First-principles data

crystal & space group & method & remark & energy of mixing ΔE$_{mix}$ (reference states: TaVSi and TiVSi, both in space group P4/nmm) [meV per atom] \\
\hline
TaTiV2Si2 & P4mm & MS1 & doubtful: it includes the strain energy of another functional's geometry & -18.19 \\